DFT results

Calculations on a C atom (in C7H9Ru; bonded to 2 H and 2 C) of the adsorbed product of the step O-H* + Ru(EtCp)(dmpd) → O-Ru(EtCp)* + Hdmpd (dmpd = 2,4-dimethylpentadienyl) on silanol-terminated SiO2 (α-cristobalite, (101) face) with 4.9 single ≡Si–OH sites per nm² (surface coverage 0.61 nm⁻²) with PBEsol ΔSCF on r2SCAN+rVV10 geometries (remark: not checked against measurements; the product may have lower forms) yield a core-level C 1s binding-energy shift (relative to C bonded to 2 H and 2 C in gaseous Ru(EtCp)(dmpd)) of 0.09 eV. With RPBE on r2SCAN+rVV10 geometries, we obtain for Sc (single atom) / free-standing pristine 1L 1H-MoTe2 (remark: not checked against measurements; assumes that the spin changes freely) a barrier to pass through the sheet from its deepest site of 2.29 eV. With transition-state theory on optB88-vdW//r2SCAN+rVV10, we obtain for the reaction HfCp(NMe2)3 → Hf(C5H5)(NMe2)2* + NMe2* (HfCp(NMe2)3 = (cyclopentadienyl)tris(dimethylamido)hafnium) at a full inhibitor layer of HCOOH (bound by HCOOH → CHO2* + ½ H2; 7.4 per nm²), less one molecule per cell, on bare tungsten(110) (1.48 nm² supercell, gas pressure 10 Pa) (remark: not checked against measurements; from a constrained structure, not a true saddle; the inhibitors move aside, over an unknown barrier; with estimated vibrations) a log10 of the rate constant of the reaction from the adsorbed state in s⁻¹ (250 °C) of -28.0. Calculations on the gas-phase dissociation TiCpBr3 → TiCpBr2 + Br with r2SCAN-D4//ωB97X-D3(BJ) (remark: not checked against measurements) yield a bond dissociation energy at 0 K of 3.22 eV. Calculations on a vacancy of C in 4H-SiC [P63mc] (4H polytype, charge +2, on the C site with 4 Si at 1.89 Å, atom: C with 4 Si at 1.85 to 1.92 Å, 3.1 Å from the defect) with r2SCAN ΔSCF (remark: such values missed their lab check) yield a core-level C 1s binding-energy shift (relative to the same site in the perfect crystal) of 0.95 eV, a core-level C 1s binding-energy shift (relative to the mean over C's sites in the perfect crystal) of 0.98 eV, an initial-state part of the C 1s shift (relative to the same site in the perfect crystal) of 1.06 eV and a final-state (screening) part of the C 1s shift (relative to the same site in the perfect crystal) of -0.11 eV. Calculations on an interstitial Ru atom in cubic diamond (carbon) with r2SCAN with HSE06 band edges (remark: a lower state may be missing) yield a highest stable charge of 2 e and a lowest stable charge of -1 e. Calculations on CH2C(O)O* + O* → CHC(O)O* + OH* on Mo(321) with non-spin-polarized r2SCAN+rVV10//rev-vdW-DF2 (remark: the same calculation in rev-vdW-DF2 missed its lab check; these minima needn't be the lowest) yield a forward barrier from the local minimum just before the transition state of 1.230 eV and a reverse barrier from the local minimum just after the transition state of 0.565 eV. With r2SCAN+rVV10, we obtain for the etch step *Hf + *OH + HBr(g) → *Hf-Br + H2O(g) (HBr turning OH into H2O) on hydroxylated monoclinic HfO2(-111), with 2.3 terminal OH, 2.3 bridging OH and 2.3 H2O per nm² (1.31 nm² cell) (remark: not checked against measurements; no saddle was found) an activation barrier (from the start of the path) of 0.00 eV and an overall barrier (largest rise from any state to a later one, desorption included) of 1.17 eV. Calculations on SrIrP [P213] (r2SCAN structure) with r²SCAN yield a mean Fermi velocity of 5.14 ×10⁵ m/s. Calculations on N dopant at the coincident-lattice interphase boundary between Ir(111) and body-centred cubic Ta(110) (areal solute density 1/0.77 nm⁻², commensurate 6:5 surface cells, θ = 19.5°, ε(Ta) = 0.8%, -1.3%) with r²SCAN (remark: this method missed its lab check; an idealized interface, with no sites tried inside the Ta; the conductor would break within itself first) yield a Rice-Wang change in the work of separation per solute atom (negative if embrittling) (solute on the Ir fracture surface) of 1.82 eV and a change in the work of separation per area (solute on the Ir fracture surface) of 0.38 J/m². Calculations on vacancy-assisted Cu migration in niobium carbide [#225] (replacing carbon, with a carbon-site vacancy as its partner) with RPBE on r2SCAN geometries (remark: not checked against measurements; the ideal crystal is unstable in this method; activation energies built on it missed their lab check) yield a migration barrier (in all three dimensions) of 2.48 eV and a top of the highest hop in which the guest moves (above the lowest guest-vacancy pair) of 2.23 eV. With ωB97M-V//ωB97X-D3(BJ), we obtain for the gas-phase ion-pair formation e⁻ + MoOCl(OtBu) → MoOCl⁻ + OtBu⁺ (rearranged) + e⁻ (remark: not checked against measurements; a ground state's spin is unsure) a thermochemical threshold energy at 0 K of 8.54 eV. Calculations on an O atom (bonded to 2 Ga and 2 Zn at 1.89 to 2.04 Å) in amorphous multicomponent oxide with In, Ga and Zn cations in a mole ratio of 1:3:2 (sample 7, generated by quenching, no defect introduced) with HSE06 on r2SCAN geometries (remark: such values missed their lab check; a learned potential made the glass) yield a quadrupole coupling C_Q of ¹⁷O of 2.51 MHz. With PBEsol, we obtain for a (21-32) twin in hexagonal close-packed rhenium (remark: the same calculation in r2SCAN missed its lab check) a grain boundary energy of 1.691 J/m². With harmonic transition-state theory on optB88-vdW//rev-vdW-DF2, we obtain for the surface reaction Al(C2H5)3(ads) + RhCl3(ads) → Al(C2H5)3Cl(ads) + RhCl2(ads) on Al/Rh-terminated RhAl(110) (remark: the same calculation in rev-vdW-DF2 missed its lab check on barriers; only an estimate, as no saddle converged) a log10 of the forward rate constant in s⁻¹ (200 °C, per site at unit coverages) of 4.5, a log10 of the forward rate constant in s⁻¹ (300 °C, per site at unit coverages) of 5.7, a log10 of the forward rate constant in s⁻¹ (400 °C, per site at unit coverages) of 6.4 and a log10 of the backward rate constant in s⁻¹ (300 °C, per site at unit coverages) of 1.7. Calculations on the gas-phase dissociative ionization e⁻ + MoCl2(OH) → MoCl2 + OH⁺ + 2 e⁻ with B2GP-PLYP-D3(BJ)//ωB97X-D3(BJ) (remark: not checked against measurements) yield a thermochemical threshold energy at 0 K of 17.25 eV. Calculations on gaseous Ni(OMe)2⁺ (cation of: dimethoxonickel) with ωB97M-V//ωB97X-D3(BJ) (remark: a ground state's spin is unsure) yield a ground-state spin multiplicity of 4. Calculations on a Ga atom (neighbours O at 1.81, 1.84, 1.85 and 1.93 Å; nearest metal Ga at 3.15 Å; 3.72 Å from the defect) at interstitial H (charge +1; as a hydroxyl; nearest metals Ga at 2.3 Å, Zn at 2.4 Å, Ga at 2.8 Å, In at 3.1 Å and Zn at 3.2 Å) in amorphous multicomponent oxide with In, Ga and Zn cations in a mole ratio of 4:2:3 with r2SCAN ΔSCF (remark: not checked against measurements; a learned potential made the glass; without the cell's charged background, about 0.2 eV higher per unit of positive charge) yield a core-level Ga 2p binding-energy shift (relative to its element's mean in the defect-free film) of 0.36 eV. Calculations on a freestanding 0.7 nm thick membrane with (10-10) surface orientation, made of ruthenium [#194] (6 atomic planes, Ru termination top and bottom with bulk-truncated d_12 = 0.78 Å, ordered H adsorption on the top side, coverage 8.7 atoms/nm², 300 K, I ∥ [0001]) with PBEsol on rescaled r2SCAN geometries (remark: not checked against measurements; functionals differ widely on its moments) yield a ballistic conductance per width of 9.86 G₀/nm, a ballistic conductance per cross-sectional area of 1.09 ×10¹⁵ S/m², a ratio to the bulk's ballistic conductance per area of 0.645, a ratio to the bulk's conductivity (at the same constant relaxation time) of 0.329 and a ratio to the clean film's ballistic conductance (along the same crystal direction) of 0.757. With PBEsol, we obtain for B2 Nb1 Ni1 [#62] (after r2SCAN structural relaxation, unit cell with b < a < c) a mean Fermi velocity of 3.79 ×10⁵ m/s. Calculations on the reaction TeBr(NH2)(g) + e⁻ → Te(NH2)⁺(g) + Br(g) + 2e⁻ with r2SCAN-D4//ωB97X-D3(BJ) (remark: not checked against measurements; a ground state's spin is unsure) yield a thermochemical threshold energy at 0 K of 10.41 eV. With HSE06, we obtain for a substitutional Au impurity at the Ga site in wurtzite gallium nitride [#186] (most stable geometry for each charge state) (remark: not checked against measurements) a relaxation volume (charge +1, Fermi level at the valence band top) of 7.9 Å³, a relaxation volume (charge +1, Fermi level at the conduction band bottom) of 14.0 Å³, a slope of the formation energy with tensile biaxial strain in the (001) plane (charge +1, Fermi level at the valence band top) of -165 meV/% and a slope of the formation energy with tensile strain under uniaxial stress along [100] (charge +1, Fermi level at the valence band top) of -56 meV/%. Calculations on the aqueous cleavage of the Ge-O bond of GeH3-OH by H2O2 (keeping its O-O bond) (3 additional explicit water molecules, 1 M etchant, associative mechanism) with r2SCAN-D4/SMD//B3LYP-D4 (remark: this method missed its lab check; no saddle was found, so a constrained structure stands in for it) yield a Gibbs energy of the second transition state relative to the separated reactants (Ge-O breaks, 25 °C) of 29.8 kJ/mol. With ωB97M-V//ωB97X-D3(BJ), we obtain for the gas-phase dissociation Mo(NtBu)2(NMe2)2 → Mo(NtBu)(NMe2)2 + NtBu (remark: not checked against measurements; a ground state's spin is unsure) a bond dissociation energy at 0 K of 4.69 eV. With PBEsol, we obtain for Cl1 H1 Sc1 [#166] (cell and coordinates from the r²SCAN meta-GGA) (remark: without dispersion, so weakly bound layers or chains may lie too far apart) a product ρλ of resistivity and mean free path (constant mean free path, along a) of 42.0 ×10⁻¹⁶ Ω m², a product ρλ of resistivity and mean free path (constant mean free path, along c) of 7560 ×10⁻¹⁶ Ω m² and a product ρλ of resistivity and mean free path (constant mean free path, from the conductivity's mean over directions) of 62.8 ×10⁻¹⁶ Ω m². With PW6B95-D3(BJ)//ωB97X-D3(BJ), we obtain for the exchange reaction Si(CH3)4(g) + SiH2Cl2(g) → SiCl(CH3)3(g) + SiH2ClCH3(g) (remark: not checked against measurements) an activation enthalpy at 298 K (from separated reactants, singlet path) of 210.0 kJ/mol. With rev-vdW-DF2, we obtain for the reaction Ti(N(CH3)2)2(NH2)Cl* → Ti(N(CH3)2)2Cl* + NH2* on N/Ti-terminated TiN(100) (remark: this method missed its lab check) an activation barrier from the adsorbed reactant of 1.56 eV. With optB86b-vdW, we obtain for a bilayer of GaSe-type In2SSe (Se-In-In-S from the bottom) on InSe sliding from AbbA BccB to AbbA CaaC stacking (sites lettered from the bottom, anions in capitals, strained to a common lattice) (remark: not checked against measurements) a lattice constant of 3.982 Å, a change in the electrostatic potential step (vacuum above minus below) of 27.5 mV and a switchable 2D polarization (half the magnitude of the change in the vertical dipole per area) of 0.122 pC/m. With optB88-vdW//rev-vdW-DF2, we obtain for the reaction CoHCl* + H* → CoCl* + H2* on Al/Co-terminated CoAl(110) (remark: this method puts whole depositions too far uphill; the program warned about an electronic state) a reaction energy (each species adsorbed separately) of 0.99 eV. Calculations on the wet-etch step in which aqueous OH⁻ breaks the Ge-Si bond of Ge(OSiH3)2(SiH3)-SiH3 (cluster model for SiGe with native oxide on top) (3 additional explicit water molecules, 1 M etchant, associative mechanism) with B3LYP-D4/C-PCM (remark: this method missed its lab check; rough, as its top isn't a saddle; ωB97M-V's barriers for Ge and SiGe are far above those from measured etch rates) yield a Gibbs energy rise at 25 °C (between the two points that set ωB97M-V's barrier) of 83.4 kJ/mol. With r²SCAN, we obtain for vacancy-assisted Co migration in zirconium [#194] (replacing zirconium, with a zirconium-site vacancy as its partner) (remark: this method missed its lab check on differences between solutes; a lower path may be missing) an activation energy of diffusion with equilibrium vacancies of 2.97 eV and an activation energy of diffusion at a fixed vacancy concentration of 0.67 eV. With scalar-relativistic MP2, we obtain for a pair of neutral Ti and Lu atoms in vacuum (lowest-lying state found, central collision (b = 0), energy in the centre-of-mass frame) (remark: not checked against measurements; less sure, as one determinant describes the pair poorly) a distance of closest approach (at 1 eV) of 1.905 Å.